First-principles data

Crystal, System, Method, Remark, Result
reaction vtms* → Si(CH3)2(CHCH2)* + CH3* on Al-terminated θ-CuAl2(001), "vtms: vinyltrimethylsilane, SiC5H12", RPBE//rev-vdW-DF2, not checked against measurements, reaction energy with each species adsorbed separately 0.20 eV
Bi adatom on freestanding monolayer 1T-PtS2, -, rev-vdW-DF2, depends on the cell's size; not checked against measurements, binding energy of the free neutral atom to the sheet (positive if bound) 1.17 eV
SiO2 on the (0001) and (000-1) surfaces of 4H-SiC, C atom (bonded to 1 C at 1.38 Å and 2 Si at 1.84 to 1.87 Å; bonded to the added C; 3.3 Å into the 4H-SiC from the interface at the C face (000-1) of 4H-SiC) at interstitial C (charge 0; 2.4 Å into the 4H-SiC from the interface at the C face (000-1) of 4H-SiC) in a stack, HSE06 ΔSCF, atoms' shifts narrowly missed their lab check; one small model of the interface, "EB(C 1s, with defect) − EB(C 1s, same atom without defect) 0.35 eV"
In_Co defect 4.1 Å beneath the Al/Co-terminated (110) surface of CoAl, -, rev-vdW-DF2, this method missed its lab check on pure metals, "substitution energy of In for Co (In referenced to gas-phase InH3 minus 3/2 H2, Co to ferromagnetic bulk Co) 1.50 eV"
a free-standing (100) film of 12 cation layers cut from polar orthorhombic (Pca21) ZrO2, "polar axis c, bare", r²SCAN+rVV10, the same calculation in HSE06 missed its lab check; the k-mesh can miss a band edge, ionisation potential from the bulk valence band maximum averaged over the two faces 7.79 eV
a free-standing (101) film of 6 cation layers cut from rutile (P42/mnm) TiO2, "in-plane lattice relaxed, with areas as cut, bare", r²SCAN+rVV10, this method missed its lab check, "Δd_1,2/d_bulk (cation layers counted from the surface, average of both surfaces) -5.3 %; Δd_2,3/d_bulk (cation layers counted from the surface, average of both surfaces) 3.4 %; Δd_3,4/d_bulk (cation layers counted from the surface, average of both surfaces) -2.4 %"
aqueous cleavage of the Si-O bond of Si(OH)2-O in the ring Si(OH)2O(SiH2O)3 (a cluster model of SiO2) by acid hydrolysis with H3O⁺, "3 further explicit waters, etchant at 1 mol/L, associative path", ωB97M-V/SMD//B3LYP-D4, "this method missed its lab check; probably too high, as the hydronium must stay beside the bond", electronic energy of the post-reaction complex with respect to the separated reactants -17.3 kJ mol⁻¹
dissociative electron capture by C2F5 in the gas phase giving CF3 + CF2⁻, parent molecule: pentafluoroethyl radical, r²SCAN-D4//ωB97X-D3(BJ), not checked against measurements, "Eth (thermochemical, 0 K) 2.13 eV"